DFT results

- Mn2Fe3Ga3 (space group Cmmm): DFT (PBEsol) electron-phonon resistivity at room temperature along the direction of highest conductivity 36.58 μΩ-cm, average current spin polarisation with electron–phonon scattering alone 42 %, magnitude of the mean phonon-limited current spin polarization 42 %, phonon-limited current spin polarization P, maximized over direction 57 %
- Cs2NaS (space group P63/mmc), spin-orbit: if heavy: r2SCAN meta-GGA electron-phonon resistivity at room temperature along the direction of highest conductivity 9.45 μΩ-cm, maximum-to-minimum directional resistivity ratio 16.08, electrical resistivity due to phonon scattering at 77 K in the Ziman approximation, using r2SCAN with any correction for spin-orbit interaction 2.77 μΩ-cm, r2SCAN phonon-limited temperature coefficient of resistivity α at room temperature with any correction for spin-orbit coupling 0.347 % per K, Drude relaxation time at room temperature (r2SCAN, with any spin-orbit correction) 85.8 fs, r2SCAN plasma energy including any spin-orbit correction 2.04 eV